| Compound | Theory | Minimum Pd distance at the step's foot [Å] | Adatom Bader charge at the step's foot [e] | Absolute Hirshfeld spin moment at the foot of the step [μ_B] |
|---|---|---|---|---|
| single chromium adatom at an A-type step, with its square microfacet, on Pd(111) | GGA-PBEsol | 2.43 | 0.85 | 3.26 |